DFT results

Al2As4CdGe [I-4]
functional: r2SCAN+rVV10
density ρ: 4.71 g/cm3
atomisation energy per atom: 3.48 eV/atom

CCl2N2S2 [P21/m]
functional: r2SCAN+rVV10
formation energy from the elements: 0.06 eV/atom

CuMnOSe [P21/m]
functional: HSE06+D3
formation energy from the elements: -1.04 eV/atom

Nb2S8Ta2Ti [P-6m2]
functional: r2SCAN meta-GGA
volume: 18.3 Å³/atom

Zn2OSe [P21]
functional: r2SCAN+rVV10
theoretical E_g (direct): 0.98 eV

Co3Rh5 [C2/m], double counting: fixed, bands: r2scan, kelvin: 600
functional: r2SCAN+DMFT at 600 K with a fixed double counting
magnetic-ion share of the DMFT DOS at the gap edge where that share is smaller (0 if gapless or if a wide band sets the gap): 0.00 %

N2WZr [C2/m], (101)-oriented surface
functional: r2SCAN meta-GGA
work function Φ: 3.09 eV

Cd4LuMn2S18Sc2Tl3Zn6 [R-3m]
functional: r2SCAN meta-GGA
largest atomic magnetic moment: 4.14 μB
saturation magnetisation μ_0M_s: 0.00 T
E(lowest non-FM order) − E(FM): -116 meV per magnetic atom

Ag2BiIO6 [P-1], (01-1)-oriented surface
functional: r2SCAN+rVV10
surface energy per unit area: 0.63 J/m^2

KMn2AsTe [I4mm]
functional: HSE06 hybrid DFT
theoretical band gap: 1.70 eV

Al8Os7Sc6Si8 [Fm-3m]
functional: r2SCAN meta-GGA
formation energy from the elements: -0.72 eV/atom

IrN3O6 [R-3]
functional: r2SCAN meta-GGA
volume: 11.4 Å³/atom